Task: estimate the OFR2 result for TiSrSb in No. 139 (under biaxial strain of -0.5% in the (110) plane).
Answer: volume per atom 26.7 Å³/atom

Q: What does r²SCAN give for CdMgSSe in No. 160?
A: The volume per atom is 25.7 Å³/atom.

Q: What does EAM (force field) give for CuPt<sub>2</sub>Ta in No. 47?
A: The volume per atom is 14.6 Å³/atom.

Task: estimate the r²SCAN result for InAgAt<sub>4</sub> in No. 82 (under biaxial strain of -1.6% in the (001) plane).
Answer: lowest zone-centre optic mode frequency (negative when imaginary) 21.24 cm-1, average ε<sub>∞</sub> 5.075 and static refractive index n(0) averaged over directions 2.253

Q: What does r²SCAN give for InZn<sub>2</sub>Ti<sub>3</sub> in No. 65 (remark: without LO-TO splitting)?
A: The top zone-centre optical mode is 261 cm-1.

Task: estimate the GGA-PBEsol result for CsNO<sub>3</sub> (cesium nitrate) in No. 59 ((100) plane strained biaxially by +2%, remaining dimensions unchanged).
Answer: calculated energy band gap 3.18 eV

Q: What does r²SCAN give for NiRh<sub>2</sub>Hf in No. 123?
A: The lowest zone-centre optic mode frequency (negative when imaginary) is 135.0 cm-1.

Task: estimate the GGA-PBEsol result for TiCu<sub>2</sub>As<sub>2</sub> in No. 164 (at the lattice parameters of Cu<sub>2</sub>HfAs<sub>2</sub>).
Answer: lowest zone-centre optic mode frequency (negative when imaginary) 80.44 cm-1

Q: What does GGA-PBEsol give for Pb3Sn2S4Se in R3m?
A: The lowest zone-centre optic mode frequency (negative when imaginary) is 34.35 cm-1.

Q: What does r²SCAN give for SnSiC in No. 44?
A: The lowest zone-centre optic mode frequency (negative when imaginary) is 92.30 cm-1.

Q: What does GGA-PBEsol give for Al2PSb in R3m (at 2 GPa)?
A: The lowest zone-centre optic mode frequency (negative when imaginary) is 64.64 cm-1, the average κ<sub>L</sub> at 300 K is 28.77 W/(m K), the κ<sub>ph</sub>(300 K) perpendicular to the c axis is 31.33 W/(m K), the lattice thermal conductivity κ<sub>L</sub> along c at 300 K is 23.66 W/(m K) and the mean κ<sub>lat</sub> of the monoisotopic crystal at T = 300 K is 29.21 W/(m K).

Q: What does r²SCAN give for W<sub>2</sub>V in No. 139 (+3% [001]/[110] shear strain)?
A: The mean density of states in a window of roughly ±0.2 eV centred on E<sub>F</sub> is 0.447 states/eV per atom, the mean magnitude of the group velocity on the Fermi surface is 6.779 10⁵ m/s, the E(ε) − E(0) is 3.537 meV/atom and the τ is 2.724 GPa.

Task: estimate the MACE-MPA-0+D3(BJ) (machine-learned potential) result for CdZnLi<sub>2</sub>Rb<sub>2</sub>Se<sub>4</sub> in No. 21.
Answer: formation energy from the elements -1.09 eV per atom

Task: estimate the HISS result for Al<sub>5</sub>P<sub>3</sub>BiSb in No. 160 (+1.8% [1-100]/[0001] shear strain) (remark: doubtful).
Answer: calculated minimum direct energy gap 0.906 eV

Task: estimate the MGGAC result for CuAgAsO<sub>4</sub> in No. 82.
Answer: highest spin magnetic moment among all atomic sites 0.704 μB

Q: What does r2SCAN+D3(BJ) give for HfSnS4 in P-3m1?
A: The D<sub>calc</sub> is 5.194 g/cm^3, the ⟨d<sub>NN</sub>⟩ is 2.554 Å, the lattice constant a is 3.644 Å, the lattice constant c is 11.83 Å and the ⟨d⟩ from the Sn site to its 6 NNs is 2.565 Å.